| Crystal | Symmetry | System | Theory | Result |
|---|---|---|---|---|
| CsNaBr2 | P4/nmm | under biaxial strain of -1.5% in the (001) plane | PBEsol | directional harmonic mean hole mass ⟨1/mh*⟩⁻¹ 1.168 m0; strain energy per atom 1.881 meV atom⁻¹; mean in-plane stress (negative in compression) -0.529 GPa |
| InGaB2As4 | Cm | at p = 10 GPa | PBEsol | reflectance (589 nm) 38.63 %; refractive index at a wavelength of 589 nm 4.236; k (589 nm) 0.439; refractive index at a wavelength of 193 nm 1.488; k (193 nm) 2.989 |
| TaCoNiTi | F-43m | - | PBEsol | bulk modulus K 203 GPa |
| Ba3CaPb2O8 | P-3m1 | - | r2SCAN | directional harmonic mean hole mass ⟨1/mh*⟩⁻¹ 1.135 m0 |